| compound | symmetry | case | functional | remark | result |
|---|---|---|---|---|---|
| GaB3Sb2As2 | No. 8 | uniaxial strain ε = +1% along [010] | DFT (r2SCAN) | doubtful: differences from other cells or methods may come from unequal k-meshes, smearings or other settings; without LO-TO splitting | highest optical phonon frequency at Γ 622 cm-1 |
| B6AlP5As2 | No. 160 | - | PET-OMat-S (machine-learned potential) | - | min. optical phonon freq. at Γ (imag. as negative) 63.44 cm-1 |
| ScIrFeGa | F-43m | - | hybrid DFT (HSE06) | - | volume per atom 15.2 Å3/atom |
| LiRh2In | No. 225 | - | HISS | - | calculated bandgap 0.00 eV |